DFT results

crystal	space group	system	method	remark	result
Ag2SbSn	R3m, #160	-	vdW-DF-cx	-	density of states within about 0.2 eV of the Fermi energy 0.408 states/eV per atom; mean carrier speed at the Fermi energy 8.372 10⁵ m/s
La2MgZnN	P4/mmm	at 3 GPa	rMS-RPBEl	-	density of states within about 0.2 eV of the Fermi energy 0.703 states/eV per atom
AlCaGaS4	P4/nbm, #125	-	HSE06 hybrid DFT	without LO-TO splitting	maximum zone-center phonon frequency (no LO-TO splitting) 501 cm-1
P2PbSi	I-42d, #122	-	r2SCAN meta-GGA	-	density 5.441 g/cm3; average nearest-neighbour interatomic distance 2.428 angstrom; length of lattice vector a 6.693 angstrom; lattice parameter c 8.099 angstrom; average distance from the Pb site to its 4 nearest neighbors 2.976 angstrom
AgAlCl4	I-4, #82	-	PET-OMAD-S+D3(BJ) (machine-learned potential)	doubtful: it relaxed to a cell whose proportions differ from the given one's by over 8%	minimum optical phonon frequency ω_min at the Γ point (imaginary modes negative) 41.76 cm-1
WMoN2	Amm2	-	HSE06 hybrid DFT	-	density of states within about 0.2 eV of the Fermi energy 0.456 states/eV per atom
As2OS2	Cmc2_1, #36	-	HSE06+D3(BJ)	-	calculated band gap 1.66 eV
AlCHfTa	P-6m2, #187	same cell size and shape as TiTaAlC	r2SCAN meta-GGA	-	bulk resistivity at room temperature 21.9 μΩ-cm